Calculated properties

Cl3 I1 K2 Pt1 (space group Amm2, No. 38) was studied in r2SCAN meta-GGA, where its r2SCAN gap without the coupling equals 1.42 eV.
Bi1 Cu1 Se2 (space group Pnma, No. 62) was studied in r2SCAN meta-GGA, where its r2SCAN gap without the coupling equals 0.54 eV.
Cr2 La1 Na1 O8 (space group I-4m2, No. 119) was studied in r2SCAN meta-GGA, where its r2SCAN gap without the coupling equals 2.62 eV.
K4 O5 Te1 (space group I4, No. 79) was studied in r2SCAN meta-GGA, where its r2SCAN gap without the coupling equals 2.34 eV.